| Compound | Symmetry | Functional | Ratio of the second-greatest to the greatest of the three principal plasma energies | Share of sunlight that a flat surface absorbs [%] | Transmittance of daylight through a film 10 nm thick [%] | Plasmonic quality −ε1/ε2 at 633 nm | Reflectance at 633 nm [%] | Contrast of the reflectance between polarisations at 633 nm [points] |
|---|---|---|---|---|---|---|---|---|
| Nb₃W₂Mo₄ | P3̄m1 | r2SCAN | 1 | 33 | 17 | 0.13 | 61 | 1 |